DFT results

Compound & Space group & Case & Theory & Remark & Classical hole capture barrier at charge -1 from the configuration coordinate diagram [eV] & Nonradiative hole capture barrier in the Marcus approximation, charge state -1 before capture [eV] \\
\hline
monoclinic HfO2 & P21/c & Fe on Hf's site, net spin 4 μB at charge 0 and 5 μB at charge -1 & r²SCAN & the spin is unsure; the host also self-traps holes; from an extrapolated curve; such barriers missed their lab check, and real ones can be far lower & 0.02 & 0.03 \\